First-principles data

When a surface Ta atom (bonded to 10 Ta, and to F of the adsorbate; 0.1 Å above the adsorbate-free surface's top heavy atom; one of 2 alike) beside reacted HF (split into F (on Ta) and H (on Ta)) on clean Ta(110) (surface coverage 0.81 nm⁻²) is calculated with r2SCAN+rVV10 (remark: other products may be lower), the min. Ta-Ta bond distance is 2.80 angstrom, the d_max(Ta–Ta) is 3.32 angstrom and the Ta–F(ads) bond length is 2.25 angstrom.